1. clean Rh(111) surface, band of the umbrella of CH3 bonded to C (2 modes per cell) at the reacting site after the step ZnEt2 → ZnEt* + Et*, 1.0 nm² supercell: GGA-PBEsol (remark: not checked against measurements; the product may have lower forms) infrared band strength per cell for out-of-plane polarisation 3.2 km/mol
2. α-cristobalite SiO2(101) with a single-silanol density of 4.9 nm⁻², band of the torsion of OH bonded to Hf (one mode per cell) at the reacting site before the step Hf-O-H* + InMe3 → Hf-O-InMe2* + CH4 (earlier: HfCl4 binds at O-H and loses Cl as HCl, then H2O replaces the grafted group's Cl with OH, releasing HCl (three times)), 1.6 nm² supercell: GGA-PBEsol (remark: not checked against measurements; less sure, as it couples to atoms that were held; rough, from few k-points) infrared intensity per cell, sum of the two in-plane polarizations 9.2 km/mol
3. clean Ru(0001) surface, band of the in-plane vibration of H bonded to three Ru (2 modes per cell) at the reacting site after the step Me* → CH2* + H* (earlier: Me is adsorbed alone), 1.0 nm² supercell: GGA-PBEsol (remark: not checked against measurements; the product may have lower forms) infrared band strength per cell for out-of-plane polarisation 0.1 km/mol
4. hydroxyl-covered α-Al2O3(1-102) with terminal OH at 4.1/nm² and bridge-bonded OH at 4.1/nm², band of the bend of OH bonded to three Al (the 4th highest in wavenumber of 4 such; 2 modes per cell) at the reacting site after the step O-H* + SiMe3(NMe2) → O-SiMe3* + HNMe2, 1.2 nm² supercell: GGA-PBEsol (remark: not checked against measurements; the product may have lower forms) infrared band strength per cell for out-of-plane polarisation 32 km/mol
5. β-Si3N4(0001) with OH and NH coverages of 6.0 and 6.0 nm⁻², band of the O-H stretch of hydrogen-bonded OH bonded to Si (one mode per cell) at the reacting site after the step O-H* + SiMe3(NMe2) → O-SiMe3* + HNMe2, 1.5 nm² supercell: rev-vdW-DF2 (remark: not checked against measurements; the product may have lower forms) infrared band strength per cell for out-of-plane polarisation 3.6 km/mol
6. bare Ir(111), band of the rock of CH3 bonded to N (the 2nd highest in wavenumber of 3 such; one mode per cell) at the reacting site before the step NMe2* + H* → HNMe2 (earlier: HNMe2 dissociates at a bond to H), 1.0 nm² cell: r2SCAN+rVV10 (remark: not checked against measurements) infrared band strength per cell for out-of-plane polarisation 0.0 km/mol
7. GaN(10-10), clean surface, band of the antisymmetric C-H stretch of CH3 bonded to N (mixed with the symmetric C-H stretch of CH3 bonded to N; the 3rd highest in wavenumber of 3 such; one mode per cell) at the reacting site after the step Hf(NMe2)4 → Hf(NMe2)3* + NMe2*, 1.0 nm² supercell: r2SCAN+rVV10 (remark: not checked against measurements; the product may have lower forms) infrared band strength per cell for out-of-plane polarisation 0.1 km/mol
8. (-111) facet of monoclinic HfO2 hydroxylated to 2.3 terminal and 2.3 bridging OH sites per nm², band of the twist of CH2 bonded to two C (mixed with the twist of CH2 bonded to C and Si; one mode per cell) at the reacting site after the step O-H* + Si(nPr)Cl3 → O-Si(nPr)Cl2* + HCl, 1.3 nm² supercell: r2SCAN+rVV10 (remark: not checked against measurements; the product may have lower forms) infrared band strength per cell for out-of-plane polarisation 0.3 km/mol
9. Si(111), with one OH on each top Si atom, band of the bend of OH bonded to Si (mixed with the motion of the slab's own bonds; Si-O stretch of OH bonded to Si; 8 modes per cell) at the reacting site before the step O-H* + HfCl4 → O-HfCl3* + HCl, 1.2 nm² cell: GGA-PBEsol (remark: not checked against measurements; an idealized termination) infrared band strength per cell for out-of-plane polarisation 240 km/mol
10. (10-10) surface of AlN with one OH group bonded to each outermost aluminum and one hydrogen atom to each outermost nitrogen, band of the bend of OH bonded to Al and Mo (mixed with the bend of NH bonded to three Al; one mode per cell) at the reacting site after the step O-H* + MoO2Cl2 → O-MoO2Cl* + HCl, 0.9 nm² supercell: rev-vdW-DF2 (remark: not checked against measurements; the product may have lower forms) infrared band strength per cell for out-of-plane polarisation 29 km/mol
11. bare Mo(110), band of the in-plane vibration of H bonded to three Mo (the highest in wavenumber of 3 such; 2 modes per cell) at the reacting site after the step SiH2* → SiH* + H* (earlier: SiH4 dissociates at its bond to H, then the fragment gives H to the face), 1.1 nm² cell: rev-vdW-DF2 (remark: not checked against measurements; the product may have lower forms) infrared band strength per cell for out-of-plane polarisation 0.3 km/mol
12. a-InGaZnO4 surface at a coverage of 6.9 OH/nm², band of the Ga-O stretch of O bonded to Al, Ga and In (mixed with the Al-O stretch of O bonded to Al, Ga and In; skeletal bend at In bonded to five O; one mode per cell) at the reacting site before the step O-H* + O-AlMe2* → (O)2AlMe* + CH4 (earlier: AlMe3 monomer binds at O-H and loses Me as CH4), 1.2 nm² supercell: GGA-PBEsol (remark: not checked against measurements; one small patch, and a learned potential made the glass) infrared band strength per cell for out-of-plane polarisation 30 km/mol
13. clean ZnO(10-10) (wurtzite), band of the Hf-Cl stretch of Cl bonded to Hf (mixed with the antisymmetric Zn-O stretch of O bonded to Hf and three Zn; one mode per cell) at the reacting site after the step HfCl4 → HfCl3* + Cl*, 1.3 nm² supercell: r2SCAN+rVV10 (remark: not checked against measurements; the product may have lower forms; less sure, as it couples to atoms that were held) infrared band strength per cell for out-of-plane polarisation 8.3 km/mol
14. dimerized Ge(100)-(2×1) slab with one Ge–SH and one Ge–H bond per dimer (all Ge–SH on the same side of the row), band of the S-H stretch of weakly hydrogen-bonded SH bonded to Ge (the lower in wavenumber of 2 such; one mode per cell) at the reacting site after the step S-H* + Hf(NMe2)4 → S-Hf(NMe2)3* + HNMe2, 1.3 nm² supercell: r2SCAN+rVV10 (remark: not checked against measurements; the product may have lower forms) infrared band strength per cell for out-of-plane polarisation 3.3 km/mol